Simulation summary

r²SCAN run on PdPt4Co (110) [P4/mmm], 3.8 Å thick film finished: work function = 5.47 eV
HSE run on Mo4Nb3 [R-3] finished: D(E) averaged from about 0.4 eV below to about 0.4 eV above EF = 0.497 states/eV per atom
r²SCAN run on SnIn2ZnO6 [R3] finished: cell length a = 5.398 Å, c-axis lattice parameter = 14.32 Å
GGA-PBEsol run on SnPtSc2 [P2_1/m], neutral platinum-on-tin antisite (PtSn), 32-atom supercell finished: D(E) averaged from about 0.4 eV below to about 0.4 eV above EF = 0.501 states/eV per atom
LDA run on TiHfSi2O8 (001) [Immm], 9.6 Å thick film (remark: doubtful: it includes the strain energy of another functional's geometry) finished: surface energy σ = 1.57 J m⁻²
GGA-PBEsol run on SnNb14Ta [P4/mmm], neutral niobium vacancy (VNb) (site 2 of 5), 32-atom supercell, elemental reference states finished: defect formation energy = 2.40 eV
HSE run on Sc3MnC3 [Cmcm], (001) surface, 7.0 Å film finished: D(E) averaged from about 0.2 eV below to about 0.2 eV above EF = 0.263 states/eV per atom
HSE run on GaIrSc (001) [Pnma], 7.5 Å thick film finished: work function = 3.45 eV
SCAN+rVV10 run on rhombohedral bismuth, cadmium substitutional (CdBi), 1 of 32 replaced finished: D(E) averaged from about 0.4 eV below to about 0.4 eV above EF = 0.291 states/eV per atom
PET-OMat-S (machine-learned potential) run on GaZr2N [R-3m] finished: bulk modulus = 133 GPa
BEEF-vdW run on AuPt2 (110) [I4/mmm], 7.9 Å thick film finished: computed VBM–CBM gap = 0.00 eV
r²SCAN run on Ge5Si2C9 [P1], substitutional tin on the germanium site (SnGe) (site 2 of 5), 1 of 15 replaced finished: cell length a = 2.876 Å, unit-cell edge length b = 6.063 Å, c-axis lattice parameter = 11.11 Å, mean dopant-site bond length (CN = 3) = 2.138 Å, ΔV_atom/V_atom = 1.723 %
BLYP run on ZrLaSbO6 [P312], substitutional nitrogen on the oxygen site (NO), doped with 16.7% nitrogen finished: total spin moment per cell = 1 Bohr magnetons, highest spin magnetic moment among all atomic sites = 0.747 Bohr magnetons
N12 run on Ta3Mo2 [I4/mmm], (110) surface, 9.1 Å film (remark: doubtful: it includes the strain energy of another functional's geometry) finished: surface energy σ = 2.89 J m⁻²
r²SCAN run on Zn2PbCs2S4 [C2/m], substitutional tellurium on the sulfur site (TeS) (3-fold site), 1 of 12 replaced finished: substitutional energy = 0.72 eV
r²SCAN run on lithium monophosphide (LiP) [P2_1/c], (010) slab, 4.9 Å thick film finished: average nearest-neighbour interatomic distance = 2.287 Å, vertical distance between the film's topmost and bottommost nuclei = 3.573 Å, minimum atomic pair distance r_min = 2.082 Å